Computed values

compound; symmetry; functional; density of electronic states g(E) within roughly 0.4 eV on either side of the Fermi level [states/eV per atom]
TiTaC2; R-3m; PBE; 0.291